Simulation summary

rev-vdW-DF2 gives CH₃CH(CH₃)OH* → CH₃CH(CH₃)O* + H* on Mo(110) precovered with 3.6 PF₃/nm² (1.12 nm² surface supercell) (remark: this method missed its lab check on clean surfaces' barriers) a reaction barrier measured from the adsorbed reactant of 0.44 eV and a transition-state destabilisation relative to the clean surface, both energies referenced to the gas (positive = less stable) of -0.20 eV.

DFT-r2SCAN gives the Ti-Ti pair (Ti on Rh's site) in Rh (Fm-3m) (108-site supercell, pair separation 4.67 Å, lattice-site separation 4.66 Å, 2 common host neighbors) a change in relaxation volume upon pair formation of -0.2 Å3, a largest displacement among the host lattice atoms of 0.03 Å, a Ti Bader charge of 1.53 e, a minimum Ti-Rh distance of 2.67 Å and an off-centre shift of titanium relative to its lattice site of 0.01 Å.

r2SCAN+rVV10 predicts that a surface O atom (bonded to 3 In, and to In of the adsorbate; 0.4 Å below the adsorbate-free surface's top heavy atom) beside the adsorbed product of the step O-InMe2* + O3 → O-InMe(CH2-OOOH)* (earlier: InMe3 binds at O-H and loses Me as CH4) on hydroxyl-terminated bixbyite In₂O₃(111) with 3.4 bridging OH groups per square nanometer (adsorbed at an areal density of 0.56/nm²) (remark: the product may have lower forms) has a length of the shortest oxygen–indium bond of 2.18 Å, a max. O-In bond distance of 2.28 Å and an interatomic distance of the O-In bond (substrate to adsorbate) of 2.12 Å.

PBEsol at r2SCAN's lattice predicts that Si_Zr–Si_Zr in monoclinic ZrO₂ (P2₁/c) (C1 geometry, q = +1) has a mean Si–O distance (4 O neighbours) at the defect Si with the shorter distance to its nearest O, 72-site cell, 1 k-point of 1.661 Å and a mean distance from Si to 3 O neighbours for the defect's Si with the longer distance to its nearest O, 72-site cell, one k-point of 1.801 Å.

DFT-HSE06 predicts that a Ge vacancy near the heterointerface of Si₀.₅Ge₀.₅ coherently grown on Si(001) (in Si₀.₅Ge₀.₅, 2.1 Å from interface 1, bonded to 4 Si atoms) (remark: one site in one model) has an integrated spin density in charge state -1 of 1 Bohr magnetons, a d(Si–Si), shortest across the vacancy in the -1 charge state of 2.73 Å and a Hirshfeld spin moment of the Si atom carrying the most spin, charge state -1 of 0.22 Bohr magnetons.

PBEsol at r2SCAN's lattice predicts that B_Mg–Ga_Mg in MgO (charge 0, Cs symmetry, local vibrational mode: the 3rd highest of 3, mainly a stretch of Ga-B) (remark: its lab check passed, but had no case like this; may lie within the host's longitudinal optical band) has a harmonic vibrational frequency of 697 cm-1.

DFT-r2SCAN predicts that an O atom (bonded to 2 Ga and 2 Zn at 1.88 to 2.11 Å) in amorphous Ga-Zn-O with Ga:Zn = 1:1 (pristine, quenched model 4) (remark: such values missed their lab check; a learned potential made the glass) has a ¹⁷O C_Q of 2.75 MHz and an electric-field-gradient (EFG) asymmetry η of 0.31.

HSE06-D3(BJ)//r2SCAN+rVV10 predicts that the reaction Cr(CH3)2* + F* → Cr vacancy + CrF(CH3)2(g) at a top Cr atom (originally bonded to 5 F) on CrF3(01-12) at its fivefold site (1.27 nm² cell) (remark: not checked against measurements; a state may be metastable; includes a rearrangement of the surface) has an E_des of the etch product of 3.88 eV.

HISS predicts that Ti_Ga–V_O in beta-Ga₂O₃ (C2/m) (mean bond lengths 2.00 Å to the 6 O neighbours of the Ga site and 2.01 Å to the 4 Ga neighbours of the O site, net magnetization 1 μB at charge +2 and 0 μB at charge +1, metastable configuration of charge +1) (remark: one charge is never the lowest (negative U); it has rearranged away from the named sites; the pair isn't bound at some charges; such values missed their lab check) has an E_abs for electron photoemission to the conduction band from q = +1 (vertical) of 3.52 eV.

r2SCAN+rVV10 gives Bi_S in 3R-MoS₂ (Wyckoff 3a site, 3-fold coordinated by Mo, mean neighbour distance 2.40 Å) a Bader charge of the Bi atom in charge state 0 of 0.48 e and a Bader charge of the Bi atom in charge state -1 of 0.35 e.

DFT-HSE06 predicts that Ge on Y's site next to interstitial O in cubic Y2O3 (Ia-3) (charge 0, spin 1/2, on the Y site with 6 O at a mean 2.28 Å, about C1 symmetry, nucleus: O with 1 Ge at 1.81 Å and 3 Y at 2.33 to 2.44 Å, 4.92 Å from the atom with the most spin) (remark: this charge is never the stable one) has a p-projected spin magnetization within the atom's PAW sphere of 0.012 electrons.

rev-vdW-DF2 on r2SCAN+rVV10 geometries predicts that one triplet O2 molecule in a-TiO₂ (min.-energy site, 1 cell, d(center–nearest atom) = 2 Å in pristine glass, min. contact d(O···O) = 2.34 Å) (remark: not checked against measurements; a learned potential made the glass; the search can miss sites where the gas takes an electron or reacts) has a solution energy (relative to the free gas, negative if bound) of 0.94 eV.

r2SCAN+rVV10 predicts that Re6 cluster on Ag(111) (most stable flat-lying geometry) has a closest Re···Re contact within the cluster of 2.25 Å, a shortest distance to a surface Ag atom of 2.74 Å, a Q_Bader of the cluster of 0.42 e, a net Hirshfeld spin moment of the cluster of 4.2 Bohr magnetons and an energy to detach the cluster from the support with its shape held frozen (positive if bound) of 10.18 eV.

HSE06-D3(BJ)//r2SCAN+rVV10 predicts that a neutral Mg atom on In's site in clean (110) surface of InSb (surface cell area 1.80 nm²) (remark: r2SCAN+rVV10 missed its lab check; its electronic state is in doubt) has a total-energy difference E_surface layer − E_6th layer of -0.09 eV, a ΔE_seg from layer 6 to layer 2, negative when the atom prefers layer 2 of 0.01 eV, a segregation energy from the 6th to the 3rd atomic layer, negative if favorable of 0.00 eV and an E_seg(6→4), negative = favourable of -0.02 eV.

RPBE//rev-vdW-DF2 gives the reaction HCOOH* → HCO* + OH* on Ir(111) precovered with 7.8 CO per nm² (1.03 nm² cell) (remark: not checked against measurements; the layer rearranges into a higher form than its reference, and a lower one may exist) a reaction energy E_rxn, non-interacting separate adsorbates of 0.71 eV.

DD-PBE0 on HSE06 geometries gives Ga_Al–Cuᵢ in sapphire (Al₂O₃) (charge +3, spin 1, about C1 symmetry, nucleus: O with 4 Al at 1.91 to 2.13 Å and 1 Cu at 1.92 Å, 1.92 Å from the atom with the most spin) a ¹⁷O isotropic hyperfine coupling constant of -19.8 MHz, a ¹⁷O anisotropic HFCC A_aniso (A∥ = A_iso + 2A_aniso) of -14.6 MHz, an electric quadrupole interaction constant eQV_zz/h of O-17 of -3.33 MHz and an integrated spin magnetization in the atom's Voronoi volume of 0.150 electrons.

one-shot HSE06 on r2SCAN+rVV10 orbitals and geometries predicts that a free-standing (100) nanosheet of β-Ga₂O₃ (C2/m) containing 6 layers of cations (indexed on a 12.2 × 3.0 × 5.8 Å cell, 2×1 cell, bare, doped with 1 Mg for Ga and 1 interstitial H per 35 Å² cell, dopants in the middle layers) (remark: not checked against measurements) has a solution energy (taking up rock-salt MgO and H2O and giving off β-Ga2O3) of -0.018 eV per Mg.

PW6B95-D3(BJ)//ωB97X-D3(BJ) predicts that the gas-phase protolysis ScBr3 + CH3CH(CH3)OH → Sc(CH3CH(CH3)O)Br2 + HBr (remark: the same calculation in ωB97M-V missed its lab check on transition metals' reaction enthalpies) has a molar reaction enthalpy Δ_rH at T = 298 K of 6.7 kJ mol⁻¹.

B3LYP-D4/C-PCM predicts that the first intermediate in the aqueous cleavage of the Si-O bond of Si(OH)3-OB(OH)3⁻ (a cluster model of borosilicate glass) by water (helped by NH3) (3 further explicit waters, etchant at 1 mol/L, associative path; at this point: adduct) has a Si–O(leaving group) distance of 1.773 Å.

rev-vdW-DF2 predicts that the band of the bend of OH bonded to Si (mixed with the Si-O stretch of OH bonded to Si; the higher in wavenumber of 2 such; one mode per cell) at the reacting site before the step O-HfCl3* + tBuOH → O-HfCl2(OtBu)* + HCl (earlier: HfCl4 binds at O-H and loses Cl as HCl) on α-cristobalite SiO₂(101) surface with 4.9 single silanol groups per nm² (1.6 nm² supercell) (remark: such values missed their lab check in r2SCAN+rVV10) has a harmonic frequency of 895 cm-1.

ωB97M-V/SMD//B3LYP-D4 predicts that the oxidative attack of aqueous HO₂⁻ on the Ge–Si bond of the GeH(SiH₃)(OH)–SiH₃ cluster model of SiGe (multistep oxidation in 1 M etchant with 3 extra explicit solvent waters) (remark: this method missed its lab check; ωB97M-V's barriers for Ge and SiGe are far above those from measured etch rates) has a gas-phase electronic term ΔE‡_gas of the Gibbs energy of activation at 25 °C of 21.7 kJ mol⁻¹, a continuum solvation correction ΔΔG_solv to the free-energy barrier at 25 °C of 10.4 kJ mol⁻¹, a ΔZPE term of the free-energy barrier ΔG‡ at 25 °C of -0.2 kJ mol⁻¹, a thermal enthalpy component of the free energy barrier at 25 °C of -3.3 kJ mol⁻¹ and an entropy term (-TΔS) of the free energy barrier at 25 °C of 8.9 kJ mol⁻¹.

PBEsol on r2SCAN geometries gives Ir_Si in NiSi₂ (Fm-3m) (remark: not checked against measurements; may not be converged with the cell's size) a dissolution energy of Ir with elemental bulk Ir and Si as reference states of -0.52 eV.

DFT-PBEsol gives the band of the umbrella of CH3 bonded to Si (3 modes per cell) at the reacting site after the step O-H* + SiMe3(NMe2) → O-SiMe3* + HNMe2 on AlN(10-10), with one OH on each top Al and one H on each top N (0.9 nm² cell) (remark: the product may have lower forms) an intensity-weighted band center in the harmonic approximation of 1199 cm-1.

DFT-HSE06 predicts that Al_Ga–Ca_Ga in GaN (charge +1, spin 1, about C1 symmetry, nucleus: Ga with 4 N at 1.92 to 1.96 Å, 4.05 Å from the atom with the most spin) (remark: the isotropic part lacks core polarization) has a gallium-69 hyperfine parameter along the principal axis of weakest coupling of -49.2 MHz, a ⁶⁹Ga A-tensor eigenvalue of intermediate magnitude of -51.5 MHz and a principal value of A(⁶⁹Ga) with the greatest magnitude of -52.5 MHz.